Calculated properties

Crystal & Space group & Case & Functional & Remark & Change in work of separation per H solute atom vs. the undoped crystal, without surface relaxation [eV] & Peak tensile stress in unrelaxed cleavage [GPa] & Relative shift of the maximum traction from the pure-crystal value [%] \\
\hline
Rh (rhodium metal) & Fm$\bar{3}$m & (111) cleavage with H occupying interstitial sites on the fracture plane, H areal density 5.33 nm⁻², i.e. 1 per 3 in-plane primitive cells, uncharged cell, interlayer spacing 2.19 Å at the cut & DFT (r2SCAN) & not checked against measurements; r2SCAN probably overstates the clean faces' magnetism & -0.74 & 31.0 & -10.7 \\